{"compound": "RhCl3* scission to RhCl2* + Cl* on Si-terminated RhSi (011) (MnP structure type, axis convention b < a < c) precovered by 20.2 Rh nm⁻²", "system": "A = 1.58 nm²", "method": "harmonic transition-state theory on RPBE//rev-vdW-DF2", "remark": "an adsorbed state may be short-lived; it may split as it lands; the saddle is mainly another motion than the bond's breaking; may be too fast, as any rise to the separated fragments isn't counted", "log10 of the forward rate constant in s⁻¹ at 200 °C": 10.2, "log10 of the forward rate constant in s⁻¹ at 300 °C": 10.6, "log10 of the forward rate constant in s⁻¹ at 400 °C": 10.9}
{"compound": "a-InGaZnO (In:Ga:Zn = 5:1:3)", "system": "Zn atom (bonded to 4 O; to 5 O without the defect; 2.25 Å from the defect) at an O vacancy holding two H (charge +2; as one H on metal and a hydroxyl; the missing O was bonded to 2 In and 2 Zn; nearest metals In at 1.9 Å, Zn at 2.1 Å, Zn at 2.2 Å, In at 2.6 Å and Zn at 3.7 Å)", "method": "HSE06 on r2SCAN geometries", "remark": "such values missed their lab check; a learned potential made the glass", "C_Q (e²qQ/h) of ⁶⁷Zn [MHz]": 12.4}